Rh(c-C(CHCH3)CHCHCHCH)* → Rh* + c-C(CHCH3)CHCHCHCH* on Rh(211)
functional: harmonic transition-state theory on r²SCAN+rVV10//rev-vdW-DF2
remark: the same calculation in rev-vdW-DF2 missed its lab check on barriers; close to its periodic image, so may depend on the cell's size; the slab's lower magnetic state isn't used
base-10 logarithm of the forward reaction rate constant in s⁻¹ at 200 °C: 8.1
base-10 logarithm of the forward reaction rate constant in s⁻¹ at 300 °C: 8.9
base-10 logarithm of the forward reaction rate constant in s⁻¹ at 400 °C: 9.5
log10 of the backward rate constant in site⁻¹ s⁻¹ at 300 °C and unit coverages: 9.6